DFT results

The reaction Si-C + HBr → Si-Br + H-C of one molecule with one Si-C bond in organosilicate glass (SiCOH) with CH2 as a quarter of its bridges (modelled as Si32C16O48H32) (at one 1.85 Å bond picked as typical, with the attacked Si bonded to 2 O and 2 C, and the leaving C to 2 H and 2 Si at angles of 110°, 110° and 111° to the bond, with the molecule beside it, before it reacts) was studied in r2SCAN+rVV10 (remark: the glass is a bond-switching model), where its Si–C distance (attacked atom to leaving atom) equals 1.85 Å, its internuclear distance r between the attacked silicon and the bromine of the attacking molecule equals 4.52 Å, its Br–H distance (Br from the molecule, H the transferred atom) equals 1.44 Å and its distance of the transferred hydrogen atom from the leaving carbon atom equals 3.70 Å.